Computed values

1. 5-atom Co nanocluster on Ru(0001) with O occupying 25% of the hcp hollows in a (2×2) superstructure, lowest-energy isomer identified, without surface reaction: RPBE (remark: the same calculation in r2SCAN+rVV10 missed its lab check; a larger cell may hold a lower, longer shape; rests on an intact structure that is metastable against reacting with the surface) energy to remove one atom from the cluster as an isolated adatom 0.71 eV
2. Mn_6 adsorbed on a 2D h-BN monolayer, lowest-energy isomer identified, without surface reaction: DFT (PBEsol) (remark: the same calculation in r2SCAN+rVV10 missed its lab check; the program warned about an electronic state; a cluster changed between flat and heaped in this method) energy to remove one atom from the cluster as an isolated adatom 2.94 eV